r2SCAN+rVV10 gives the reaction Si-O + H2 → Si-H + H-O of one molecule with one Si-O bond in methylated silica glass (SiCOH) with three Si atoms for every two methyl groups (simulation cell Si₂₇C₁₈O₄₅H₅₄) (one representative site, d(Si–O) = 1.64 Å, ∠Si–O–Si = 138°, attacked Si bound to 3 O + 1 C, leaving O to 2 Si) (remark: this method missed its lab check on reaction energies; the glass is a bond-switching model) a Gibbs energy of reaction ΔrG (25 °C, all partial pressures 1 bar) of 1.70 eV, a Gibbs energy of reaction ΔrG (400 °C, all partial pressures 1 bar) of 2.16 eV and a Gibbs energy of reaction ΔrG (900 °C, all partial pressures 1 bar) of 2.76 eV.
r2SCAN+rVV10 gives the reaction Si-C + HF → Si-F + H-C of one molecule with one Si-C bond in a-SiCN:H with 39 at.% H (modeled as Si₃₆N₂₂C₂₈H₅₄) (one representative site: d(Si–C) = 1.91 Å, attacked Si neighbors 1 N + 3 C, leaving C neighbors 4 Si, ∠Si–C–Si = 99°, 102°, 108° from this bond) (remark: this method missed its lab check on reaction energies; the glass is a bond-switching model) a Gibbs energy of reaction ΔrG (25 °C, all partial pressures 1 bar) of -0.04 eV, a Gibbs energy of reaction ΔrG (400 °C, all partial pressures 1 bar) of 0.55 eV and a Gibbs energy of reaction ΔrG (900 °C, all partial pressures 1 bar) of 1.30 eV.
r2SCAN+rVV10 gives the reaction Si-O + H2O → Si-OH + H-O of one molecule with one Si-O bond in amorphous phosphosilicate with a 1:8 phosphorus-to-silicon atom ratio (represented by Si₃₂P₄O₇₄) (local geometry of one site selected for a low transition state: Si–O 1.62 Å, Si–O–Si 132°, 4 O nearest neighbours at the attacked Si, 2 Si at the leaving O) (remark: this method missed its lab check on reaction energies; the glass is a bond-switching model) a Gibbs energy of reaction ΔrG (25 °C, all partial pressures 1 bar) of 0.10 eV, a Gibbs energy of reaction ΔrG (400 °C, all partial pressures 1 bar) of 0.71 eV and a Gibbs energy of reaction ΔrG (900 °C, all partial pressures 1 bar) of 1.48 eV.
r2SCAN+rVV10 gives the reaction Si-N + CH3OH → Si-OCH3 + H-N of one molecule with one Si-N bond in amorphous hydrogenated silicon nitride (SiN:H) with 20 atomic percent hydrogen (simulation cell Si₄₄N₆₂H₂₆) (at one 1.79 Å bond picked for a low transition state and for a low product, with the attacked Si bonded to 1 H and 3 N, and the leaving N to 1 H and 2 Si at angles of 109° and 136° to the bond) (remark: this method missed its lab check on reaction energies; the glass is a bond-switching model; the molecule falls apart with next to no barrier; includes a lasting rearrangement of the glass) a Gibbs energy of reaction ΔrG (25 °C, all partial pressures 1 bar) of -0.66 eV, a Gibbs energy of reaction ΔrG (400 °C, all partial pressures 1 bar) of 0.03 eV and a Gibbs energy of reaction ΔrG (900 °C, all partial pressures 1 bar) of 0.91 eV.
r2SCAN+rVV10 predicts that the reaction Si-CH3 + HCl → Si-Cl + CH4 of one molecule with one Si-CH3 bond in hydrogenated a-SiC containing 42 atom % H (Si₄₀C₄₄H₆₀ supercell) (at one 1.88 Å bond picked for a low transition state and as typical, with the attacked Si bonded to 4 C, and the leaving C to 3 H and 1 Si at angles of 106°, 108° and 120° to the bond) (remark: this method missed its lab check on reaction energies; the glass is a bond-switching model) has a ΔG_rxn (25 °C, gas-phase byproduct, each gas at 1 bar) of -1.21 eV, a ΔG_rxn (400 °C, gas-phase byproduct, each gas at 1 bar) of -1.18 eV and a ΔG_rxn (900 °C, gas-phase byproduct, each gas at 1 bar) of -1.12 eV.
r2SCAN+rVV10 gives the reaction Si-CH3 + H2 → Si-H + CH4 of one molecule with one Si-CH3 bond in organosilicate glass (SiCOH) with one methyl group to three Si (modelled as Si30C10O55H30) (at one 1.84 Å bond picked as typical, with the attacked Si bonded to 3 O and 1 C, and the leaving C to 3 H and 1 Si at angles of 111°, 111° and 111° to the bond) (remark: this method missed its lab check on reaction energies; the glass is a bond-switching model) a ΔG_rxn (25 °C, gas-phase byproduct, each gas at 1 bar) of 0.12 eV, a ΔG_rxn (400 °C, gas-phase byproduct, each gas at 1 bar) of 0.08 eV and a ΔG_rxn (900 °C, gas-phase byproduct, each gas at 1 bar) of 0.09 eV.
r2SCAN+rVV10 gives the reaction Si-C + H2O → Si-OH + H-C of one molecule with one Si-C bond in amorphous organosilica (SiCOH) with a quarter of its siloxane linkages replaced by Si-CH₂-Si (represented by Si₃₂C₁₆O₄₈H₃₂) (single typical site: bond length 1.87 Å, Si under attack with 2 O and 2 C neighbors, departing C with 2 H and 2 Si neighbors and angles to the bond of 108°, 108° and 120°) (remark: this method missed its lab check on reaction energies; the glass is a bond-switching model) a Gibbs energy of reaction ΔrG (25 °C, all partial pressures 1 bar) of 0.25 eV, a Gibbs energy of reaction ΔrG (400 °C, all partial pressures 1 bar) of 0.85 eV and a Gibbs energy of reaction ΔrG (900 °C, all partial pressures 1 bar) of 1.60 eV.
r2SCAN+rVV10 gives the reaction Si-O + CH3OH → Si-OCH3 + H-O of one molecule with one Si-O bond in SiO₂ with an amorphous structure (one bond chosen as representative, 1.61 Å long, coordination 4 O at the attacked Si and 2 Si at the leaving O, angle at that O 158°) (remark: this method missed its lab check on reaction energies; a learned potential made the glass) a Gibbs energy of reaction ΔrG (25 °C, all partial pressures 1 bar) of 1.04 eV, a Gibbs energy of reaction ΔrG (400 °C, all partial pressures 1 bar) of 1.73 eV and a Gibbs energy of reaction ΔrG (900 °C, all partial pressures 1 bar) of 2.60 eV.